At the HSE level, Ta_i in zinc tantalate in P4_2/mnm shows a (+5/+1) defect level above the top of the valence band of 3.61 eV, a (+5/+1) defect level below the bottom of the conduction band of 0.86 eV, a (+1/0) defect level above the top of the valence band of 3.85 eV and a (+1/0) defect level below the bottom of the conduction band of 0.62 eV.
According to HSE, Va_Ba in Ba3Hf2O7 in I4/mmm (4e site (0, 0, 0.19)) has a (0/-1) defect level above the top of the valence band of 0.48 eV, a (0/-1) defect level below the bottom of the conduction band of 4.70 eV, a (-1/-2) defect level above the top of the valence band of 0.78 eV and a (-1/-2) defect level below the bottom of the conduction band of 4.40 eV.
According to HSE, Va_P in ZnSnAsP in I2_12_12_1 has a (+1/0) defect level above the top of the valence band of 0.44 eV, a (+1/0) defect level below the bottom of the conduction band of 0.70 eV, a (0/-1) defect level above the top of the valence band of 0.71 eV and a (0/-1) defect level below the bottom of the conduction band of 0.43 eV.
According to DD-RSH-CAM, S_N in C6H5Cu2N5 in P2_1/c (4e site (0.29, 0.06, 0.78)) (remark: further charges may be stable) has a (+1/0) defect level above the top of the valence band of 2.22 eV and a (+1/0) defect level below the bottom of the conduction band of 2.66 eV.
At the DD-RSH-CAM level, Si_Al in Rb2NaAl6F21 in C2 (Wyckoff site 4c, atomic coordinates 0.19, 0.22, 0.31) (remark: By its imaginary polar vibration the perfect crystal would distort at 0 K, and these numbers are for the undistorted form) shows a (+1/-1) defect level above the top of the valence band of 11.83 eV and a (+1/-1) defect level below the bottom of the conduction band of 2.74 eV.
According to r2SCAN with HSE06 band edges, Va_O in Sr2Bi2O2S3 in C2/m has a (+2/0) defect level above the top of the valence band of 0.97 eV and a (+2/0) defect level below the bottom of the conduction band of 1.11 eV.
According to r2SCAN with HSE06 band edges, interstitial Y in KY3F10 in Fm-3m has a (+3/+2) defect level above the top of the valence band of 6.47 eV, a (+3/+2) defect level below the bottom of the conduction band of 2.69 eV, a (+2/+1) defect level above the top of the valence band of 6.95 eV, a (+2/+1) defect level below the bottom of the conduction band of 2.21 eV, a (+1/0) defect level above the top of the valence band of 8.21 eV and a (+1/0) defect level below the bottom of the conduction band of 0.96 eV.
According to HSE, Fe_Zn in ZnMoTeO6 in P2_12_12 has a (+1/0) defect level above the top of the valence band of 2.30 eV and a (+1/0) defect level below the bottom of the conduction band of 1.83 eV.